Calculated properties

| Compound | Space group | System | Functional | Result | lab value |
|---|---|---|---|---|---|
| SrPbTi2O6 | I4mm, no. 107 | - | DFT (PBE) | lowest optical phonon frequency at Γ (imaginary shown as negative) 75.02 cm-1; relative permittivity εr (electronic contribution, averaged over directions) 6.280; long-wavelength index of refraction (isotropic average) 2.506; extraordinary minus ordinary refractive index -0.147 | Pb0.5Sr0.5TiO3 (alloy): refractive index = 2.27 (film, at 532 nm) |
| GeSi3 | P3m1 | +1.2% biaxial strain in the (0001) plane | DFT (PBE) | lowest optical phonon frequency at Γ (imaginary shown as negative) 87.46 cm-1 | - |
| Ta3NbC3Si | Immm, no. 71 | - | PET-OMAD-S (machine-learned potential) | lowest optical phonon frequency at Γ (imaginary shown as negative) 39.51 cm-1 | - |
| Sb2Te3 | R-3m | +1.5% biaxial strain in the (0001) plane | PBE+D3(BJ) | lowest optical phonon frequency at Γ (imaginary shown as negative) 52.01 cm-1 | - |
| Cs4InNbBr12 | R-3m, no. 166 | - | PET-MAD-S 1.6 (machine-learned potential) | lowest optical phonon frequency at Γ (imaginary shown as negative) 15.20 cm-1 | - |
| CaMg2Bi2 | P-3m1, no. 164 | uniaxially strained by +1% along [1-100] | DFT (PBEsol) | lowest optical phonon frequency at Γ (imaginary shown as negative) 57.31 cm-1 | - |
| RuNiSi2 | P2_1, no. 4 | - | DFT (PBEsol) | lowest optical phonon frequency at Γ (imaginary shown as negative) 144.4 cm-1 | - |
| ordered CdSe0.5Te0.5 | P-4m2, no. 115 | - | DFT (PBEsol) | lowest optical phonon frequency at Γ (imaginary shown as negative) 37.92 cm-1 | - |
| RuMoN2 | R-3m, no. 166 | - | DFT (PBEsol) | lowest optical phonon frequency at Γ (imaginary shown as negative) -107.6 cm-1 | - |
| CsCl-type CoGa | - | +3% isotropic strain within the (110) plane | r2SCAN meta-GGA | lowest optical phonon frequency at Γ (imaginary shown as negative) 189.7 cm-1 | - |
| ferroelectric LiNbO3 | R3c | +1.6% uniaxial strain along [0001], other dimensions held | DFT (PBEsol) | lowest optical phonon frequency at Γ (imaginary shown as negative) 147.6 cm-1; relative permittivity εr (electronic contribution, averaged over directions) 5.408; long-wavelength index of refraction (isotropic average) 2.326; extraordinary minus ordinary refractive index -0.032 | unstrained LiNbO3 (R3c): electronic permittivity = 4.5 (single crystal, at 1060 nm, square of refractive index at 1.06 um), refractive index = 2.27 (at 700 nm, uniaxial), size of the birefringence = 0.0898 (single crystal, at 650 nm) |
| antifluorite K2O | - | uniaxially strained by +0.8% along [111] | PET-OMAD-S (machine-learned potential) | lowest optical phonon frequency at Γ (imaginary shown as negative) 153.0 cm-1 | - |